Calculated properties

Compound, Case, Functional, Remark, Result
fully H-covered Si(111) surface (one terminal H per first-layer Si), "band of the antisymmetric Mo-O stretch of O bonded to Mo (one mode per cell) at the reacting site after the step Si-H* + MoO2Cl2 → Si-MoO2Cl* + HCl, 1.2 nm² per periodic cell", rev-vdW-DF2, not checked against measurements; the product may have lower forms, IR intensity per cell with the field normal to the surface 0.0 km/mol
OH-terminated α-cristobalite SiO2(101) with 4.9 single Si-OH groups per nm², "band of the Si-O stretch of OH bonded to Si (mixed with the motion of the slab's own bonds; the higher in wavenumber of 2 such; one mode per cell) at the reacting site after the step O-H* + Hf(MeCp)2Me(OMe) → O-Hf(MeCp)2(OMe)* + CH4, 1.6 nm² per periodic cell", DFT-PBEsol, "not checked against measurements; the product may have lower forms; rough, from few k-points", in-plane IR intensity per cell (x + y) 18 km/mol